Computed values

Nb2Cr2CN (P21/m), (010) surface, 6.1 Å film by DFT (PBEsol) (remark: doubtful: a missing or small moment may come from starting with too little spin, or none) → surface formation energy 3.32 J m⁻²
δ-TiH2 (Fm-3m), (111) surface, 23.0 Å film by DFT (r2SCAN) (remark: doubtful: it includes the strain energy of another functional's geometry) → surface formation energy 1.35 J m⁻²